ScFe6Ge6 (P6/mmm) by r2SCAN => modulus of elasticity in shear 87 GPa, Young's modulus of elasticity 213 GPa